First-principles data

At the harmonic transition-state theory on RPBE//rev-vdW-DF2 level, conversion of surface-bound cyclo[CH(O)CHCHCHCHCH] to cyclo[CCHCHCH(O)CHCH] by O adatoms, with OH* as co-product, on Ir(100) (remark: the barrier may be too low, as DFT didn't follow the whole path; a lower minimum lies just before the saddle) shows a log10 of the site-normalized forward rate constant in s⁻¹ at unit coverages, 200 °C of 0.1, a log10 of the site-normalized forward rate constant in s⁻¹ at unit coverages, 300 °C of 2.3 and a log10 of the site-normalized forward rate constant in s⁻¹ at unit coverages, 400 °C of 3.9. According to r2SCAN meta-GGA, one impact of a neutral 25 eV C atom on pristine (-111) facet of m-HfO2 (at normal incidence, lateral offsets 0.80 Å from O (1.2 Å down from the top) and 1.59 Å from Hf (1.2 Å down from the top), surface at 0 K) (remark: not checked against measurements; one trajectory, not a mean) has a post-impact energy change, relaxed slab holding the C plus departed species at rest, referenced to the pristine slab plus free projectile of -3.23 eV. At the HSE06 ΔSCF on r²SCAN geometries level, As on Si's site next to P on Si's site in 4H-SiC (space group P63mc) (4H polytype, charge 0, on the Si site with 4 C at 1.88 to 1.89 Å and the Si site with 4 C at 1.89 to 1.90 Å, atom: As with 4 C at 1.97 to 2.48 Å, part of the defect) (remark: such values missed their lab check) shows an As 3d core-level binding energy shift relative to substitutional As on the Si site in charge state +1 of -2.16 eV. At the HSE06 on r²SCAN geometries level, an O atom (bonded to 2 In, 1 Ga and 1 Zn; 3.59 Å from the defect) at an O vacancy holding one H (charge -1; as H on metal; the missing O was bonded to 3 In and 1 Zn; nearest metals In at 1.6 Å, In at 2.0 Å, Zn at 2.1 Å, In at 2.7 Å and In at 3.4 Å) in amorphous 5:1:3 indium-gallium-zinc oxide (remark: such values missed their lab check; a learned potential made the glass; it may ionize in a larger cell; metals trap two of the electrons, and in HSE06 such forms are almost never as stable as charge +1) shows a C_Q(¹⁷O) of 3.93 MHz. According to r²SCAN on r²SCAN+rVV10 geometries, a Ti atom (in Br3Ti; bonded to 3 Br, and to 4 Si and 3 Co of the surface) of reacted TiBr4 (split into Br3Ti (on Co and Si) and Br (on Co and Si)) on (111)-oriented CoSi2 with a bare surface ending in the atomic planes Si, Co, Si (coverage 0.91 × 10¹⁴ cm⁻²) (remark: other products may be lower) has a ground-state QTAIM charge of Ti of 1.57 e, a Bader charge on core-ionised Ti, counting the hole's positive charge of 1.18 e and a number of electrons gained by the adsorbate on core-hole formation from Bader analysis, which overestimates the charge transfer of 1.30. At the RPBE on rescaled r²SCAN geometries level, an isolated 4.01 nm thick (110) slab of AlRu (space group Pm-3m) (19-layer slab at 300 K, current in the [1-10] direction) (remark: not checked against measurements; a slightly lower magnetic state may exist) shows a ballistic conductance per unit width of 50.2 G₀/nm, a specific ballistic conductance Gb/A of 0.958 ×10¹⁵ S/m², a (G_bal/A)/(G_bal/A)_bulk of 0.722 and a conductivity relative to bulk at the same constant relaxation time of 0.590. At the r²SCAN+rVV10 level, Ta(110) + 3.3 Cl/nm² (adsorbed on the bare surface) (0.92 nm² supercell) (remark: this method missed its lab check on level shifts) shows a work function of 4.44 eV and a work function change relative to the unmodified surface of -0.50 eV. According to r2SCAN meta-GGA, a Sn-on-In substitution adjacent to a P vacancy defect in InP (charge state 0) (remark: such values missed their lab check, which had only other elements; one k-point can split like atoms by about 0.3 eV) has an average initial-state P 2p core-level shift (CLS, binding-energy scale) from pristine bulk for 2 atoms in the shell 4.3 Å from the defect center, higher in value of the shell's 2 environments of 0.23 eV, an initial-state contribution to the In 3d XPS binding-energy shift from the pristine crystal, averaged over 2 atoms 4.3 Å from the defect centre of 0.01 eV, an initial-state contribution to the In 3d XPS binding-energy shift from the pristine crystal, averaged over 2 atoms 4.4 Å from the defect centre of 0.05 eV, an initial-state P 2p core-level binding energy shift relative to the pristine crystal for an atom 5.1 Å from the defect center of 0.21 eV, an initial-state P 2p core-level binding energy shift relative to the pristine crystal for an atom 5.2 Å from the defect center of -0.15 eV and an initial-state In 3d core-level binding energy shift relative to the pristine crystal for an atom 5.3 Å from the defect center of -0.15 eV.